Computed values

Formula	Space group	Functional	Constant-volume specific heat (Cv, 298 K) [kJ/(kg K)]
Be2SnGeAs4	I-4	r²SCAN	0.339
CuMgP4O12	C2/c	r²SCAN	0.699
NdZnPO	R-3m	r²SCAN	0.343
Cs5GeAs3	Pnma	r2SCAN+rVV10	0.228